Formula; Symmetry; Case; Method; Remark; Result
C15 ScCo2; -; Vac_Sc^{0} center, simulation box of 24 atoms; PBEsol+DMFT; -; "maximum dynamically screened moment of a d shell in the paramagnetic state 0.509 μB; instantaneous d-shell moment (maximum over sites) 1.523 μB"
Fe2CoGe; F-43m; Mg substituting for Co, 1 in 8; PBEsol+DMFT; -; "maximum dynamically screened moment of a d shell in the paramagnetic state 2.459 μB; instantaneous d-shell moment (maximum over sites) 2.683 μB"
monoclinic NiNb2S6; #12; -; PBEsol+DMFT; -; "maximum dynamically screened moment of a d shell in the paramagnetic state 0.000 μB; instantaneous d-shell moment (maximum over sites) 1.647 μB; quasiparticle mass enhancement 1/Z 1.081"
Cd4MnS4Se; I-4; P substituting for S, 8.33% P; PBEsol+DMFT; -; "maximum dynamically screened moment of a d shell in the paramagnetic state 4.779 μB; instantaneous d-shell moment (maximum over sites) 4.802 μB"
tetragonal MnPdP; #129; -; PBEsol+DMFT; -; "maximum dynamically screened moment of a d shell in the paramagnetic state 1.721 μB; instantaneous d-shell moment (maximum over sites) 2.473 μB"
YFe4Sn6; -; (001) slab, around 9 Å in thickness, indices relative to the ordered structure's axes, outermost Sn exchanged for Si; PBEsol+DMFT; -; "maximum dynamically screened moment of a d shell in the paramagnetic state 1.191 μB; instantaneous d-shell moment (maximum over sites) 2.031 μB; quasiparticle mass enhancement 1/Z 2.650"
hexagonal Rh3Co7; #187; -; PBEsol+DMFT; -; "maximum dynamically screened moment of a d shell in the paramagnetic state 0.909 μB; instantaneous d-shell moment (maximum over sites) 1.686 μB"
cubic Co2FeSi; #225; Ge_Co center, 1/16 substitution; PBEsol+DMFT; -; "maximum dynamically screened moment of a d shell in the paramagnetic state 2.489 μB; instantaneous d-shell moment (maximum over sites) 2.699 μB"
monoclinic SrTcO3; #12; (100)-oriented surface, slab thickness = 12.2 Å; PBEsol+DMFT; -; "maximum dynamically screened moment of a d shell in the paramagnetic state 0.052 μB; instantaneous d-shell moment (maximum over sites) 1.689 μB"
monoclinic MoBr4; #12; -; PBEsol+DMFT; -; "maximum dynamically screened moment of a d shell in the paramagnetic state 0.810 μB; instantaneous d-shell moment (maximum over sites) 1.882 μB"
hexagonal Ca6FeN5; #193; F_i^{0} center, simulation box of 24 atoms; PBEsol+DMFT; -; "maximum dynamically screened moment of a d shell in the paramagnetic state 2.681 μB; instantaneous d-shell moment (maximum over sites) 2.934 μB"
hexagonal MnPtAl; #194; (11-20)-oriented surface, slab thickness = 8.6 Å; PBEsol+DMFT; -; "maximum dynamically screened moment of a d shell in the paramagnetic state 3.669 μB; instantaneous d-shell moment (maximum over sites) 3.790 μB"
tetragonal NbVGe2Sb2; #99; -; PBEsol+DMFT; -; "maximum dynamically screened moment of a d shell in the paramagnetic state 0.213 μB; instantaneous d-shell moment (maximum over sites) 1.872 μB"
CaRuFeP2; I-4m2; As substituting for P, 1 in 10; PBEsol+DMFT; -; "maximum dynamically screened moment of a d shell in the paramagnetic state 0.209 μB; instantaneous d-shell moment (maximum over sites) 1.696 μB"
monoclinic Ta4NbMo2C7; #8; Cr_Mo center (site 1 of 2), 1/6 substitution; PBEsol+DMFT; -; "maximum dynamically screened moment of a d shell in the paramagnetic state 1.791 μB; instantaneous d-shell moment (maximum over sites) 2.501 μB"
rhombohedral ScSbNi2O6; #146; Zn_Ni center (site 2 of 2), 1/8 substitution; PBEsol+DMFT; -; "maximum dynamically screened moment of a d shell in the paramagnetic state 1.885 μB; instantaneous d-shell moment (maximum over sites) 1.920 μB"
stannite Cu2HgSiTe4; -; Mo_Si center, 1/5 substitution; PBEsol+DMFT; -; "maximum dynamically screened moment of a d shell in the paramagnetic state 1.853 μB; instantaneous d-shell moment (maximum over sites) 2.411 μB"
cubic VPd3; #221; In_V center, 1/8 substitution; PBEsol+DMFT; -; "maximum dynamically screened moment of a d shell in the paramagnetic state 1.852 μB; instantaneous d-shell moment (maximum over sites) 2.495 μB"
rhombohedral Ba2LaRuO6; #148; N_O center, 1/18 substitution; PBEsol+DMFT; not the ground state; "maximum dynamically screened moment of a d shell in the paramagnetic state 2.422 μB; instantaneous d-shell moment (maximum over sites) 2.728 μB"
Fe7Ir; I4/mmm; -; PBEsol+DMFT; -; "maximum dynamically screened moment of a d shell in the paramagnetic state 2.026 μB; instantaneous d-shell moment (maximum over sites) 2.463 μB"
tetragonal CuTi4InSe8; #119; In_Ti^{0} center, simulation box of 28 atoms; PBEsol+DMFT; -; "maximum dynamically screened moment of a d shell in the paramagnetic state 0.568 μB; instantaneous d-shell moment (maximum over sites) 1.591 μB"
orthorhombic Ni6CuAl5; #71; -; PBEsol+DMFT; -; "maximum dynamically screened moment of a d shell in the paramagnetic state 0.065 μB; instantaneous d-shell moment (maximum over sites) 0.939 μB"
Ni3Cu; C2/m; neutral Ni vacancy (next to 4 Cu and 8 Ni), 36-atom cell; PBEsol+DMFT; -; "maximum dynamically screened moment of a d shell in the paramagnetic state 0.381 μB; instantaneous d-shell moment (maximum over sites) 1.031 μB"
Co2FeAl; Fm-3m; Li substituting for Fe, 1 in 8; PBEsol+DMFT; -; "maximum dynamically screened moment of a d shell in the paramagnetic state 2.548 μB; instantaneous d-shell moment (maximum over sites) 2.766 μB"
cubic MgIrCoAl; #216; -; PBEsol+DMFT; -; "maximum dynamically screened moment of a d shell in the paramagnetic state 0.243 μB; instantaneous d-shell moment (maximum over sites) 1.373 μB; quasiparticle mass enhancement 1/Z 1.425"
monoclinic NbWMoSe6; #8; -; PBEsol+DMFT; -; "maximum dynamically screened moment of a d shell in the paramagnetic state 0.177 μB; instantaneous d-shell moment (maximum over sites) 1.704 μB; quasiparticle mass enhancement 1/Z 1.064"
Ti2VCN2; I4mm; -; PBEsol+DMFT; -; "maximum dynamically screened moment of a d shell in the paramagnetic state 0.883 μB; instantaneous d-shell moment (maximum over sites) 1.960 μB"
orthorhombic ZnCrAlS4; #74; Pb_Al center, 1/4 substitution; PBEsol+DMFT; -; "maximum dynamically screened moment of a d shell in the paramagnetic state 3.078 μB; instantaneous d-shell moment (maximum over sites) 3.290 μB"
rhombohedral Pt3Ni4; #166; Ir_Pt center (next to 3 Ni and 9 Pt), with 16.7% iridium; PBEsol+DMFT; -; "maximum dynamically screened moment of a d shell in the paramagnetic state 0.452 μB; instantaneous d-shell moment (maximum over sites) 1.058 μB"
orthorhombic FeSi2; -; Ta_Fe center (site 2 of 2), 1/16 substitution; PBEsol+DMFT; -; "maximum dynamically screened moment of a d shell in the paramagnetic state 0.240 μB; instantaneous d-shell moment (maximum over sites) 1.600 μB"
hexagonal VFeSb; #194; Va_Sb^{0} center, simulation box of 36 atoms; PBEsol+DMFT; -; "maximum dynamically screened moment of a d shell in the paramagnetic state 1.876 μB; instantaneous d-shell moment (maximum over sites) 2.336 μB"
tetragonal BaCaCuBiO5; #99; -; PBEsol+DMFT; doubtful: the cells may be in different spin or electronic states, so their differences needn't come from the stated change; "maximum dynamically screened moment of a d shell in the paramagnetic state 0.038 μB; instantaneous d-shell moment (maximum over sites) 0.419 μB"